GaInCd2Ag2 [Pm]
functional: r2SCAN
energy of formation: 0.03 eV/atom

Ag2YbLiSbP [P-3m1], 2/2 SL
functional: PET-OMat-S (machine-learned potential)
energy of formation: -0.54 eV/atom

RhSiS [P21/c]
functional: r2SCAN
volume: 15.6 Å³/atom

SnAlAu [Pmmn], 2/2 SL
functional: PBEsol
density of states within about 0.4 eV of the Fermi level: 0.316 states/eV per atom